According to r²SCAN, Sn2La4NF (Pmn2_1) has a K0 of 41 GPa.

At the r²SCAN level, MgCdBe2S4 (C2221) shows a K0 of 69 GPa.